Calculated properties

SiO2 (amorphous, ordinary density, from bond switching), one He atom, at the migration bottleneck of one glass model, inside a ring with 7 Si and 7 O members, centred 2.44 Å from the nearest atom before gas insertion, tightest contact 2.47 Å from guest He to host O | PBE0-D3(BJ) on r²SCAN+rVV10 geometries (remark: the same calculation in r2SCAN+rVV10 missed its lab check on average over such films; the glass is a bond-switching model) | permeation activation energy EP (maximum along the most favorable pathway through the glass, measured from the free gas) 0.08 eV | percolation barrier for diffusion through the glass, measured from the deepest site 0.14 eV